crystal	symmetry	method	result
HfZrZn	I4mm	r2SCAN meta-GGA	density of states at the Fermi energy including spin-orbit interaction 0.73 per eV per atom; spin-orbit-corrected cohesive energy E_coh 4.56 eV/atom
MgAg2TeS4	Imma	r2SCAN meta-GGA	density of states at the Fermi energy including spin-orbit interaction 0.06 per eV per atom
Ra2AmOsO6	Fm-3m	r2SCAN meta-GGA	density of states at the Fermi energy including spin-orbit interaction 0.10 per eV per atom
Ba2CuAu6Sn	C2/m	r2SCAN meta-GGA	density of states at the Fermi energy including spin-orbit interaction 0.35 per eV per atom
AlPt6Sr2P	R-3m	r2SCAN meta-GGA	density of states at the Fermi energy including spin-orbit interaction 0.40 per eV per atom
SnAlSr2Se5	Cmc2_1	r²SCAN+rVV10	density of states at the Fermi energy including spin-orbit interaction 0.28 per eV per atom
AuVNb	P-1	r2SCAN meta-GGA	density of states at the Fermi energy including spin-orbit interaction 0.76 per eV per atom
VMn2Tl3Te6	C2/m	r²SCAN+rVV10	density of states at the Fermi energy including spin-orbit interaction 0.42 per eV per atom
Mo2Hf	P6_3/mmc	r2SCAN meta-GGA	density of states at the Fermi energy including spin-orbit interaction 0.54 per eV per atom
Au3Ge2	Cmcm	r2SCAN meta-GGA	density of states at the Fermi energy including spin-orbit interaction 0.36 per eV per atom
AuZr2Sb3	P-4m2	r2SCAN meta-GGA	density of states at the Fermi energy including spin-orbit interaction 0.52 per eV per atom
In2Sb	P-3m1	r²SCAN+rVV10	density of states at the Fermi energy including spin-orbit interaction 0.39 per eV per atom
Zn6Pt5Pd	P2/m	r2SCAN meta-GGA	density of states at the Fermi energy including spin-orbit interaction 0.19 per eV per atom
CaIrPtGa2	P4/nmm	r2SCAN meta-GGA	density of states at the Fermi energy including spin-orbit interaction 0.36 per eV per atom
Ru3NbTa2	Pmma	r2SCAN meta-GGA	density of states at the Fermi energy including spin-orbit interaction 0.51 per eV per atom; spin-orbit-corrected cohesive energy E_coh 6.96 eV/atom
Mg3PtIn3	P63/mmc	r2SCAN meta-GGA	density of states at the Fermi energy including spin-orbit interaction 0.31 per eV per atom
Hf3TaC4	Cmmm	r2SCAN meta-GGA	density of states at the Fermi energy including spin-orbit interaction 0.18 per eV per atom; spin-orbit-corrected cohesive energy E_coh 8.02 eV/atom
WTa3	P4/mmm	r2SCAN meta-GGA	density of states at the Fermi energy including spin-orbit interaction 1.03 per eV per atom; spin-orbit-corrected cohesive energy E_coh 7.57 eV/atom
Sn2MnSbS5	Cmc2_1	r²SCAN+rVV10	density of states at the Fermi energy including spin-orbit interaction 0.13 per eV per atom
U2MgCs2Te6	C2/m	r²SCAN+rVV10	density of states at the Fermi energy including spin-orbit interaction 0.21 per eV per atom
Au3Sn2Bi2	C2/m	r²SCAN+rVV10	density of states at the Fermi energy including spin-orbit interaction 0.27 per eV per atom
CaMgPtGa	Cmc21	r2SCAN meta-GGA	density of states at the Fermi energy including spin-orbit interaction 0.39 per eV per atom
Sn5Rh3Dy2	Cmc2_1	r2SCAN meta-GGA	density of states at the Fermi energy including spin-orbit interaction 0.40 per eV per atom
Y6Ge2PTe3	C2/m	r²SCAN+rVV10	density of states at the Fermi energy including spin-orbit interaction 0.20 per eV per atom
Sn7In5	Pmm2	r2SCAN meta-GGA	density of states at the Fermi energy including spin-orbit interaction 0.49 per eV per atom
NiIr4	R-3m	r2SCAN meta-GGA	density of states at the Fermi energy including spin-orbit interaction 1.01 per eV per atom; spin-orbit-corrected cohesive energy E_coh 6.01 eV/atom
Cr3PdTe8	R-3m	r²SCAN+rVV10	density of states at the Fermi energy including spin-orbit interaction 0.41 per eV per atom
SnZn2BaGe	I4mm	r2SCAN meta-GGA	density of states at the Fermi energy including spin-orbit interaction 0.18 per eV per atom
AlPd12Sb3	P4/mmm	r2SCAN meta-GGA	density of states at the Fermi energy including spin-orbit interaction 0.47 per eV per atom
Pt2RhV	Ama2	r2SCAN meta-GGA	density of states at the Fermi energy including spin-orbit interaction 0.79 per eV per atom; spin-orbit-corrected cohesive energy E_coh 5.52 eV/atom
cubic Ti3Sb	-	r2SCAN meta-GGA	density of states at the Fermi energy including spin-orbit interaction 0.63 per eV per atom
Hf3Se4	P6_3/m	r2SCAN meta-GGA	density of states at the Fermi energy including spin-orbit interaction 0.21 per eV per atom